Calculated properties

H interstitial near the HfO2/GaN(0001) interface, amorphous HfO2 side of interface 2, 4.6 Å in, GaN N face (000-1), bonds to 1 O when q = +1, to 3 Hf when q = -1; r2SCAN (remark: one site in one model; a metastable level in HSE06; the H stays a proton, with its electrons on the stack's own atoms; the same calculation in HSE06 missed its lab check); thermodynamic charge transition level ε(0/-1) referenced to the GaN valence band maximum 0.97 eV
bare TiN(100), surface Ti atom (bonded to 5 N, and to N of the adsorbate; 0.2 Å above the adsorbate-free surface's top heavy atom) beside the adsorbed product of the step SiH2(NHtBu)2 → SiH2(NHtBu)* + NHtBu*, coverage 0.86 per nm²; r2SCAN+rVV10 (remark: the program warned about the relaxation's electronic state; the product may have lower forms); shortest Ti–N bond length 2.11 Å; longest Ti-N bond distance 2.31 Å; d(Ti–N_ads) 1.97 Å
amorphous In-Ga-Zn oxide (In:Ga:Zn = 1:2:1), O atom (bonded to 2 In and 1 Ga; 2.64 Å from the defect) at an O vacancy holding one H (charge +1; as H on metal; the missing O was bonded to 1 In and 2 Ga; nearest metals Ga at 1.8 Å, In at 2.3 Å, Zn at 2.8 Å, Zn at 2.8 Å and Zn at 3.1 Å); HSE06 on r2SCAN geometries (remark: such values missed their lab check; a learned potential made the glass); nuclear quadrupole coupling constant C_Q of ¹⁷O 6.27 MHz
wurtzite AlN (P63mc), C on N's site next to Sc on Al's site, charge +3, C1 symmetry; RPBE at r2SCAN's lattice; carbon–nitrogen bond distance in the defect center 1.391 Å
periodic bulk crystal of GaF3 (R-3c), etch reaction GaF3(s) + 2 CH3CN(g) → GaF3(CH3CN)2(g); rev-vdW-DF2//r2SCAN+rVV10 (remark: only r2SCAN+rVV10 has a lab check's verdict); overall reaction energy per atom removed 0.78 eV
silicon (Fd-3m, cubic), ordered alloy with Te substituting for 1 of 16 Si atoms, neutral Si15Te supercell, space group R3m, (111)[11-2] shear, all other stress components relaxed; r2SCAN (remark: the structure may change to another form before the highest stress; the cell distorts with no load, and only one orientation of that was followed; a metastable form, as the cell has a lower one with no load); elastic strain energy per atom at a shear strain of 10.5% 22.2 meV/atom; elastic strain energy per atom at a shear strain of 14% 35.6 meV/atom; elastic strain energy per atom at a shear strain of 17.5% 52.0 meV/atom; elastic strain energy per atom at a shear strain of 21% 71.3 meV/atom; elastic strain energy per atom at a shear strain of 24.5% 94.2 meV/atom; elastic strain energy per atom at a shear strain of 28% 120.8 meV/atom
bare (010) facet of the β polymorph of Ga2O3, ordered monolayer of the carboxylic acid C9H18O2 (R-COOH → RCOO* + H*, R = octyl, H* on a surface anion); rev-vdW-DF2 (remark: this kind of calculation missed its lab check); coverage Γ of lowest E per molecule (tested at 1.46, 2.91 and 4.37) 1.46 molecules/nm²
α-cristobalite SiO2 (101) with silanol number αOH = 4.9 nm⁻² (single silanols), O atom (in C4H12NO3Si; bonded to O and C; accepting an H bond from O) of the adsorbed product of the step O-SiH2(NEt2)* + O3 → O-SiH2(NEtCHMe-OOOH)* (earlier: SiH2(NEt2)2 binds at O-H and loses NEt2 as HNEt2), 0.61 nm⁻² coverage; r2SCAN on r2SCAN+rVV10 geometries (remark: the product may have lower forms); Bader charge on O in the ground state -0.56 e